Simulation summary

Compound	System	Theory	Remark	Result
the reaction Ni(CH3C(CH2)CH3)(tmeda)Cl* → Ni(tmeda)Cl* + CH3C(CH2)CH3* on Al/Ni-terminated NiAl(110)	tmeda: tetramethylethylenediamine	RPBE//rev-vdW-DF2	this method puts whole depositions too far uphill	ΔE_r (each adsorbed species calculated separately) -0.42 eV
single helium atom on a suspended graphene membrane with one six-membered ring removed and the 6 pore-rim atoms replaced by nitrogen	noncovalently adsorbed	r2SCAN+rVV10	-	distance d from the membrane midplane 1.90 Å; distance to the centre of the defect measured parallel to the sheet 0.02 Å; partial charge on He (Bader) -0.01 e; minimum interatomic distance d_min between guest helium and the sheet's nitrogen 3.40 Å; maximum displacement magnitude u_max among sheet atoms 0.00 Å; total magnetic moment 0.00 μB